- H-terminated Si(111) (one H per surface Si) after addition of 5.2 HCl per nm², recoil ejection of SiCl3 from the surface, 6.102 eV center-of-mass recoil of SiCl₃ along the outward normal, with its Si atom 1.72 Å below the highest atom and 1 Si-Si bond to the substrate, cell area 1.15 nm², T = 0 K, one trajectory: r²SCAN molecular dynamics ΔE_pot at 185.59 fs 4.47 eV